Computed values

Q: What does PBEsol on r2SCAN geometries give for an extra Mn atom in amorphous HfSiO4 (mean over cells' lowest sites) (remark: not checked against measurements; a learned potential made the glass)?
A: The transition level above valence band (+3/+2) is 0.91 eV and the transition level above valence band (+2/0) is 2.96 eV.